Simulation summary

Within mBEEF, Mg substituting for Sc (12-fold site) in Sc5Pd4Si6 [C2/m] (1 in 10) is found to have a density of states within about 0.4 eV of the Fermi level of 0.321 states/eV per atom.
Within WC, Cr2GaC MAX phase [P63/mmc] is found to have a density of states within about 0.4 eV of the Fermi level of 0.897 states/eV per atom.
A neutral Mg antisite on the Y site in monoclinic YLa2Mg [C2/m] (32-atom supercell) was studied in HSE06, where its density of states within about 0.4 eV of the Fermi level equals 0.999 states/eV per atom.
Within HISS, a neutral missing Au atom in tetragonal InAuPd2 [P4/mmm] (32-atom supercell) is found to have a density of states within about 0.4 eV of the Fermi level of 0.186 states/eV per atom.
A neutral missing P atom in trigonal ScBaP2O8 [P-3m1] (36-atom supercell) was studied in HSEsol, where its density of states within about 0.4 eV of the Fermi level equals 0.280 states/eV per atom.
A Zr-on-Hf substitution in trigonal HfYB4 [P-3m1] (sublattice concentration 1/9) was studied in r²SCAN+SOC, where its density of states within about 0.4 eV of the Fermi level equals 0.215 states/eV per atom.
Within LDA, a N-on-C substitution (site 2 of 7) in monoclinic NbHf5TiC7 [Cm] (sublattice concentration 1/21) is found to have a density of states within about 0.4 eV of the Fermi level of 0.210 states/eV per atom.
A neutral N vacancy (site 3 of 4) in Al3N2As [P3m1] (36-atom cell) was studied in GGA-PBEsol, where its density of states within about 0.4 eV of the Fermi level equals 0.239 states/eV per atom.
Within SG4, a N-on-C substitution in a sheet of Nb2CSe2 (sublattice concentration 1/9) is found to have a density of states within about 0.4 eV of the Fermi level of 0.249 states/eV per atom.
Within GGA-PBEsol, a B-on-C substitution in triclinic Zr4C2O [P-1] (sublattice concentration 1/10) is found to have a density of states within about 0.4 eV of the Fermi level of 0.332 states/eV per atom.
Within r²SCAN+SOC, a Ge-on-In substitution in tetragonal InPt2MgBa [I-4m2] (sublattice concentration 1/5) is found to have a density of states within about 0.4 eV of the Fermi level of 0.465 states/eV per atom.
Within r²SCAN+SOC, a neutral missing Sr atom in cubic ordered Ba0.5Sr0.5Mg2 [F-43m] (24-atom supercell) is found to have a density of states within about 0.4 eV of the Fermi level of 0.808 states/eV per atom.
A Sb-on-Ti substitution in TiN (sublattice concentration 1/27) was studied in GGA-PBEsol, where its density of states within about 0.4 eV of the Fermi level equals 0.387 states/eV per atom.
W substituting for V in Sc3VRu4 [R-3m] (1 in 4) was studied in BEEF-vdW, where its density of states within about 0.4 eV of the Fermi level equals 0.569 states/eV per atom.
Within AM05, rhombohedral WTa2HfC4 [R3m] is found to have a density of states within about 0.4 eV of the Fermi level of 0.308 states/eV per atom.
Within HSE06, Hf substituting for La (next to 8 Ag and 6 La) in La5Ag3 [P4/mmm] (1 in 20) is found to have a density of states within about 0.4 eV of the Fermi level of 0.961 states/eV per atom.
A Cu-on-Au substitution in cubic Au12Ge [Im-3] (sublattice concentration 1/24) was studied in WC, where its density of states within about 0.4 eV of the Fermi level equals 0.353 states/eV per atom.
A Hg-on-Au substitution (next to 7 Au and 3 In) in trigonal In3Au7 [P-3c1] (sublattice concentration 1/42) was studied in revTPSS, where its density of states within about 0.4 eV of the Fermi level equals 0.249 states/eV per atom.
Ni9ZnSi2 [P4/mmm] was studied in r²SCAN+rVV10, where its density of states within about 0.4 eV of the Fermi level equals 0.638 states/eV per atom, its spin polarisation near the Fermi level equals -43.56 % and its largest spin moment on one atom equals 0.478 μB.
Within r²SCAN+rVV10+SOC, Sn substituting for Sb (next to 3 Pt) in Ba2PtCuSb2 [P-6m2] (1 in 8) is found to have a density of states within about 0.4 eV of the Fermi level of 0.385 states/eV per atom.
Within SG4, Li substituting for Pt in L11 PtCu [R-3m] (1 in 16) is found to have a density of states within about 0.4 eV of the Fermi level of 0.528 states/eV per atom.
rhombohedral Sn6Cu5Co [R-3] was studied in BEEF-vdW, where its density of states within about 0.4 eV of the Fermi level equals 0.456 states/eV per atom.
Within optB86b-vdW, a Zn-on-Co substitution in tetragonal PtCoY2C [P4/mmm] (sublattice concentration 1/6) is found to have a density of states within about 0.4 eV of the Fermi level of 0.506 states/eV per atom.
A neutral Pd-on-Cu antisite (site 1 of 4) in Sc3PdCu8 [P3m1] (36-atom cell) was studied in GGA-PBEsol, where its density of states within about 0.4 eV of the Fermi level equals 0.606 states/eV per atom.